Computed values

Task: estimate the r2SCAN+rVV10 result for a surface Al atom (bonded to 6 Ru and 4 Al, and to Cl of the adsorbate; level with the adsorbate-free surface's top heavy atom) beside reacted BCl3 (split into BCl2 (on Ru) and Cl (on Al and Ru)) on clean (110)-oriented RuAl surface (coverage = 1.00/nm2) (remark: other products may be lower).
Answer: smallest bonded Al–Ru distance 2.51 Å, longest Al-Ru bond distance 2.65 Å, minimum bond distance r_min(Al–Al) 2.88 Å, d_max(Al–Al) 2.99 Å and Al–Cl bond length to the adsorbate 2.44 Å